Calculated properties

With GGA-PBEsol, we obtain for zirconium incorporated on the tantalum sublattice (Zr_Ta) in TaTiSr2O6 (I4/m) (1 of 4 replaced) a near-Fermi-level density of states (DOS, window half-width ≈ 0.4 eV) of 0.192 states/eV per atom.
Calculations on NiAg3 (Pm-3m) with GGA-PBEsol (remark: doubtful) yield a near-Fermi-level density of states (DOS, window half-width ≈ 0.4 eV) of 0.621 states/eV per atom.
With GGA-PBE, we obtain for WNbS4 (Pm) a near-Fermi-level density of states (DOS, window half-width ≈ 0.4 eV) of 0.365 states/eV per atom.
Calculations on gallium incorporated on the platinum sublattice (Ga_Pt) (next to 1 Ge, 2 Ir, 2 Pt and 5 Si) in Pt3IrGeSi3 (Pm) (8.33% Ga doping) with GGA-PBE yield a near-Fermi-level density of states (DOS, window half-width ≈ 0.4 eV) of 0.274 states/eV per atom.